Simulation summary

m-ZrO2 (001) slab in vacuum (P21/c, 6 cation layers), p(2×1), clean surfaces, 2 Dy on Zr sites plus 1 O vacancy per 54 Å², dopants one cation layer below the surface
functional: LDA on r2SCAN+rVV10 geometries
remark: the same calculation in r2SCAN+rVV10 missed its lab check; includes a lasting rearrangement of the host; includes the doped film's leaving its phase with the dopants in the middle
Dy segregation energy relative to the film centre, negative when favourable: -0.124 eV per Dy